First-principles data

We ran HSE06 hybrid DFT on the (110) tetragonal Ti4Nb3 surface (space group I4/mmm, no. 139) (11.5 Å thin film) and found that its DOS within ~0.2 eV of E_F is 1.107 states/eV per atom.